First-principles data

Formula, Method, Remark, log10 of the forward rate constant in s⁻¹ at 200 °C, log10 of the forward rate constant in s⁻¹ at 300 °C, log10 of the forward rate constant in s⁻¹ at 400 °C, "lg(k_rev/s⁻¹) at 300 °C, site-normalised, unit coverages", log10 of the fraction of gas-phase collisions with the surface that lead to reaction at 300 °C
elementary step CH3CCCCH* + * → CH2CCCCH* + H* on Mo(110), harmonic transition-state theory on r2SCAN+rVV10//rev-vdW-DF2, the same calculation in rev-vdW-DF2 missed its lab check on barriers, 7.3, 8.3, 9.0, 7.4, 0.0